Calculated properties

Q: What does PBEsol ΔSCF on r²SCAN+rVV10 geometries give for a C atom (in C3H8HfN; bonded to 3 H and N) of the adsorbed product of the step O-H* + (O)2Hf(NEtMe)2* → (O)3Hf(NEtMe)* + HNEtMe (earlier: Hf(NEtMe)4 binds at O-H and loses NEtMe as HNEtMe, then the grafted group loses NEtMe as HNEtMe to another O-H) on amorphous SiO₂ with a surface OH density of 4.1 nm⁻² (surface concentration Γ = 0.69 nm⁻²) (remark: not checked against measurements; one small patch, and a learned potential made the glass; the surface is metastable, as it has a lower form; the product may have lower forms)?
A: The core-level C 1s binding-energy shift (relative to C bonded to 3 H and N in gaseous Hf(NEtMe)4) is 0.57 eV.